DFT results

fenaksite (KNaFeSi4O10) by r²SCAN+U → net magnetization 0.2 μB/atom
tetragonal HfTiMoRh (space group #99) by r2SCAN meta-GGA → occupation n_5d per Hf atom 3.0, EF-referenced center of mass of the occupied Hf 5d partial DOS -2.34 eV, occupation n_3d per Ti atom 2.7, EF-referenced center of mass of the occupied Ti 3d partial DOS -1.77 eV, occupation n_4d per Mo atom 5.4, EF-referenced center of mass of the occupied Mo 4d partial DOS -1.70 eV
orthorhombic MgTaB4 (space group #71) by r2SCAN meta-GGA (remark: metallic, and in good metals electrons carry most of the heat) → Pugh's ductility index (B/G) 1.08, longitudinal wave velocity 8.40 km/s, transverse sound velocity 5.41 km/s, average speed of sound 5.94 km/s, T_Debye 845 K, minimum phonon thermal conductivity 2.4 W m-1 K-1
tetragonal Mg2Ir5BeB2 (space group #127) by r2SCAN meta-GGA → DOS at the Fermi level 0.35 per eV per atom
monoclinic CsCu2F5 (space group #14) by r2SCAN meta-GGA → E_form -2.2 eV/atom
tetragonal CoAu8 (space group #139) by r2SCAN meta-GGA → absolute value of the spin moment μS at the Co site (SOC included) 2.08 μ_B
triclinic C26H12N4S2 (space group #2) by r²SCAN+rVV10 → ΔE(VB1–VB2) 0.44 eV
orthorhombic Zr4GeC2 (space group #63) by r2SCAN meta-GGA → PDOS(EF) of zirconium 4d orbitals per eV per atom of Zr 0.60, PDOS(EF) of germanium 4s orbitals per eV per atom of Ge 0.009, PDOS(EF) of germanium 4p orbitals per eV per atom of Ge 0.21, PDOS(EF) of carbon 2p orbitals per eV per atom of C 0.12